DFT results

With DFT (r2SCAN), we obtain for a neutral Ag vacancy (V_Ag) (next to 10 Ag and 2 Sn) in intermetallic Ag₇Sn in Fm-3m (cell size N_atoms = 32) an electronic density of states near the Fermi level (within about 0.4 eV) of 0.280 states/eV per atom. Calculations on a neutral Sr vacancy (V_Sr) in SrGeF₆ in R-3 (cell size N_atoms = 32) with mBJ yield a total spin moment m_s of the cell of 2 Bohr magnetons and a maximum spin magnetic moment on a single atom of 0.292 Bohr magnetons. Calculations on the (10-10) surface of RuCoNi2 in R-3m (5.9 Å film) with DFT (r2SCAN) (remark: doubtful: it includes the strain energy of another functional's geometry) yield an E_surf of 2.5 J m⁻². With MS-B86bl, we obtain for a substitutional Al impurity at the Fe site (Al_Fe) (site 2 of 3) in intermetallic Fe₅Pt₄Ni₇ in Pmmm (with 20% aluminum) an electronic density of states near the Fermi level (within about 0.4 eV) of 0.641 states/eV per atom, a spin polarization near the Fermi level of -52.64 %, a total spin moment m_s of the cell of 18.8 Bohr magnetons and a maximum spin magnetic moment on a single atom of 3.242 Bohr magnetons. With DFT (r2SCAN), we obtain for intermetallic Ti₅Pd in P4/mmm a volume of 17 Å³ per atom. Calculations on a (10-10) slab of scandium rhodium gallium silicide (Sc₃RhGa₃Si₂) in P-62m (5.7 Å slab) with hybrid DFT (HSE06) yield an electronic density of states near the Fermi level (within about 0.2 eV) of 0.429 states/eV per atom. Calculations on F substituting for N in pyrite-type GeN2 in Pa-3 (6.25% F) with optB86b-vdW yield a calculated widest band gap in the vicinity of the Fermi level of 2.289 eV and a calculated electronic gap between occupied and empty levels of 2.289 eV. Calculations on the (110) surface of Cs5H4Br in C2/m (13.0 Å film) with r²SCAN+D3(BJ) yield an ionization energy of 3.1 eV. With N12, we obtain for a neutral Mo vacancy (V_Mo) in tungsten molybdenum sulfide (WMo₂S₆) in Cm (cell size N_atoms = 36) a calculated widest band gap in the vicinity of the Fermi level of 0.523 eV and a calculated electronic gap between occupied and empty levels of 0.000 eV. Calculations on intermetallic Hf₅Ga in Cmmm with PET-MAD-S 1.6 (machine-learned potential) yield a bulk modulus B of 94 GPa. With BEEF-vdW, we obtain for TiNb5Co3Ni3 in Imm2 (remark: doubtful: it includes the strain energy of another functional's geometry) a ΔH_f of -0.2 eV atom⁻¹. Calculations on CdMnMg₂S₂Te₂ in Cm with HSE12s yield a maximum spin magnetic moment on a single atom of 4.584 Bohr magnetons. Calculations on Ga substituting for Ge in Ca3PdAl3Ge2 in P31m (1 in 6) with vdW-DF-cx yield an electronic density of states near the Fermi level (within about 0.4 eV) of 0.408 states/eV per atom. Calculations on a neutral Mg-on-Cd antisite in MgCdZnS3 in Cm (36-atom cell) with SG4 yield a calculated widest band gap in the vicinity of the Fermi level of 2.107 eV and a calculated electronic gap between occupied and empty levels of 2.107 eV. Calculations on ordered SrMg₀.₅Zn₀.₅ in Fm-3m with SevenNet-0 (machine-learned potential) yield a min. optical phonon freq. at Γ (imag. as negative) of 45.63 1/cm. Calculations on a substitutional Ta impurity at the Mo site (Ta_Mo) in molybdenum silver chloride (MoAgCl₆) in R-3 (substitution level 1/4) with DFT (PBEsol) yield an electronic density of states near the Fermi level (within about 0.4 eV) of 0.389 states/eV per atom, a spin polarization near the Fermi level of 70.75 %, a total spin moment m_s of the cell of 2.999 Bohr magnetons and a maximum spin magnetic moment on a single atom of 0.844 Bohr magnetons.